r2SCAN gives a Zn atom (bonded to 4 O; 2.45 Å from the defect) at an O vacancy with one H 3.9 Å away (charge -1; as H on metal; the missing O was bonded to 1 In and 3 Zn; the metals nearest to the vacant site are Zn at 1.5 Å, Zn at 1.7 Å, Zn at 1.8 Å, Zn at 2.6 Å and Zn at 2.9 Å) in amorphous In-Zn oxide (In:Zn = 1:3) (remark: such values missed their lab check; a learned potential made the glass; metals trap two of the electrons, and in HSE06 such forms are almost never as stable as charge +1) a ⁶⁷Zn C_Q of 10.4 MHz and an asymmetry parameter η of the electric field gradient tensor of 0.10.
LAK on r²SCAN geometries predicts that a Zn atom (bonded to 4 O; 2.74 Å from the defect) at an O vacancy (charge +2; the missing O was bonded to 2 In and 2 Zn; nearest metals Zn at 2.4 Å, In at 2.5 Å, Zn at 2.7 Å, In at 2.8 Å and Zn at 2.9 Å) in amorphous In-Zn-O with In:Zn = 1:1 (remark: such values missed their lab check; a learned potential made the glass) has a ⁶⁷Zn C_Q of 28.8 MHz.
LAK on r²SCAN geometries gives a Zn atom (bonded to 3 O and 1 H; to 4 O without the defect; 1.97 Å from the defect) at an O vacancy holding two H (charge 0; as two H on metals; the missing O was bonded to 1 Ga and 3 Zn; nearest metals Ga at 1.8 Å, Zn at 2.1 Å, Zn at 2.2 Å, Zn at 3.1 Å and Zn at 3.2 Å) in amorphous Ga-Zn oxide (Ga:Zn = 1:2) (remark: such values missed their lab check; a learned potential made the glass; includes a lasting rearrangement of the glass) a ⁶⁷Zn C_Q of 40.8 MHz.
HSE06 on r²SCAN geometries gives a Zn atom (bonded to 4 O at 1.88 to 1.99 Å) in a-InGaZnO (In:Ga:Zn = 1:1:4) (defect-free, quenched sample 6) (remark: such values missed their lab check; a learned potential made the glass) a ⁶⁷Zn C_Q of -17.5 MHz.
r2SCAN predicts that a Zn atom (bonded to 5 O at 1.99 to 2.27 Å) (the higher in coupling of 2 such) in a-InGaZnO (In:Ga:Zn = 5:1:6) (defect-free, quenched sample 6) (remark: such values missed their lab check; a learned potential made the glass) has a ⁶⁷Zn C_Q of 14.0 MHz and an asymmetry parameter η of the electric field gradient tensor of 0.26.
HSE06 on r²SCAN geometries predicts that a Zn atom (bonded to 3 O; 3.60 Å from the defect) at interstitial H (charge -1; as a hydroxyl; nearest metals Zn at 2.5 Å, Zn at 2.5 Å, Ga at 2.6 Å, Ga at 2.6 Å and Ga at 2.9 Å) in a-InGaZnO (In:Ga:Zn = 1:2:1) (remark: such values missed their lab check; a learned potential made the glass; metals trap two of the electrons, and in HSE06 such forms are almost never as stable as charge +1; includes a lasting rearrangement of the glass) has a ⁶⁷Zn C_Q of 52.1 MHz.
r2SCAN predicts that a Zn atom (bonded to 3 O and 1 H; to 4 O without the defect; 1.80 Å from the defect) at an O vacancy with one H 2.3 Å away (charge -1; as H on metal; the missing O was bonded to 1 Ga and 3 Zn; the metals nearest to the vacant site are Zn at 1.3 Å, Ga at 1.5 Å, Zn at 2.0 Å, Zn at 2.4 Å and Zn at 3.5 Å) in amorphous Ga-Zn-O with Ga:Zn = 1:5 (remark: such values missed their lab check; a learned potential made the glass; metals trap two of the electrons, and in HSE06 such forms are almost never as stable as charge +1) has a ⁶⁷Zn C_Q of 49.2 MHz and an asymmetry parameter η of the electric field gradient tensor of 0.31.
r2SCAN predicts that a Zn atom (bonded to 4 O and 1 H; to 5 O without the defect; 2.15 Å from the defect) at an O vacancy holding one H (charge +1; as H on metal; the missing O was bonded to 1 In and 3 Zn; nearest metals Zn at 1.7 Å, Zn at 2.0 Å, Zn at 2.3 Å, In at 2.8 Å and In at 3.1 Å) in amorphous In-Zn-O with In:Zn = 1:2 (remark: such values missed their lab check; a learned potential made the glass; includes a lasting rearrangement of the glass) has a ⁶⁷Zn C_Q of 29.5 MHz and an asymmetry parameter η of the electric field gradient tensor of 0.31.
r2SCAN predicts that a Zn atom (bonded to 4 O; 3.63 Å from the defect) at interstitial H (charge -1; as H on metal; nearest metals Zn at 1.6 Å, Zn at 1.7 Å, Zn at 2.4 Å, Zn at 2.5 Å and In at 3.1 Å) in amorphous In-Zn-O with In:Zn = 1:5 (remark: such values missed their lab check; a learned potential made the glass; usually not the lowest form at this charge) has a ⁶⁷Zn C_Q of -16.8 MHz and an asymmetry parameter η of the electric field gradient tensor of 0.80.
HSE06 on r²SCAN geometries predicts that a Zn atom (neighbours O at 1.87, 1.87 and 1.99 Å; nearest metal Zn at 2.86 Å; 2.24 Å from the defect) at an O vacancy (charge +2; the missing O was bonded to 1 In, 2 Ga and 1 Zn; nearest metals In at 1.9 Å, Ga at 2.2 Å, Zn at 2.2 Å, Ga at 2.3 Å and Zn at 2.9 Å) in a-InGaZnO (In:Ga:Zn = 2:1:1) (remark: such values missed their lab check; a learned potential made the glass) has a ⁶⁷Zn C_Q of 48.3 MHz and an asymmetry parameter η of the electric field gradient tensor of 0.77.
HSE06 on r²SCAN geometries gives a Zn atom (bonded to 4 O; 2.11 Å from the defect) at an O vacancy (charge +2; the missing O was bonded to 2 Ga and 1 Zn; nearest metals Ga at 2.0 Å, Ga at 2.1 Å, Zn at 2.1 Å, Ga at 2.2 Å and Ga at 3.2 Å) in amorphous Ga-Zn-O with Ga:Zn = 1:1 (remark: such values missed their lab check; a learned potential made the glass; includes a lasting rearrangement of the glass) a ⁶⁷Zn C_Q of -28.8 MHz.
r2SCAN predicts that a Zn atom (bonded to 4 O; 2.18 Å from the defect) at an O vacancy (charge +2; the missing O was bonded to 1 In, 1 Ga and 2 Zn; nearest metals Zn at 2.2 Å, Ga at 2.3 Å, Zn at 2.4 Å, In at 2.6 Å and Zn at 3.4 Å) in amorphous In-Ga-Zn oxide (In:Ga:Zn = 2:1:3) (remark: such values missed their lab check; a learned potential made the glass) has a ⁶⁷Zn C_Q of 21.7 MHz and an asymmetry parameter η of the electric field gradient tensor of 0.80.